Computed values

At the rev-vdW-DF2 level, the decomposition of an adsorbed C6 chain to adsorbed CCCC and adsorbed C2 on the (10-15) surface of ruthenium (chain-C6: a chain of bare carbon atoms) shows a breaking C–C bond length in the transition state of 1.94 Å, an imaginary frequency of the transition state (magnitude, rigid slab) of 565 1/cm, a net QTAIM charge on the adsorbate in the transition state of -2.10 e and a zero-point vibrational energy correction to the forward reaction barrier of -0.07 eV.

According to rev-vdW-DF2, the elementary step CCHCHC(C)CHC* + * → CCHCHCCHC* + C* on Ir(111) (remark: the saddle is mainly another motion than the bond's breaking) has a breaking C–C bond length in the transition state of 2.71 Å, an imaginary frequency of the transition state (magnitude, rigid slab) of 120 1/cm, a net QTAIM charge on the adsorbate in the transition state of -1.18 e and a zero-point vibrational energy correction to the forward reaction barrier of -0.06 eV.